Simulation summary

Q: What does DFT-PBEsol give for Sr2CaN2 in I4/mmm?
A: The density of states within about 0.2 eV of the Fermi level is 0.668 states/eV per atom.

Task: estimate the DFT-PBEsol result for ZrHfC2 in P4/mmm.
Answer: density of states within about 0.2 eV of the Fermi level 0.141 states/eV per atom, shear modulus (Hill average) 180.1 GPa, Young's modulus (Hill average) 434.1 GPa, elastic constant C11 477.9 GPa, elastic constant C12 151.8 GPa and elastic constant C13 106.4 GPa

Q: What does DFT-PBEsol give for BeZnS2 in R3m (remark: without LO-TO splitting)?
A: The highest zone-center phonon frequency is 574 cm-1.

Q: What does DFT-PBEsol give for platinum (+1.5% uniaxial strain along [110])?
A: The electron-phonon coupling constant λ is 0.560 and the electrons' mean free path at 300 K is 5.813 nm.
When unstrained Pt (Fm-3m) is measured, the electron–phonon coupling constant is 0.6 (empirical, from tunnelling, Tc and specific heat).